Er3Co11B4 (P6/mmm): calculated and measured properties

Lattice constant a. Calculations give 5 Å with DFT-PBE. Measurements give 5.022 Å (Ce3Co11B4 type, 298 K).

Lattice constant c. Calculations give 9.719 Å with DFT-PBE. Experiment gives 9.845 Å (Ce3Co11B4 type, 298 K).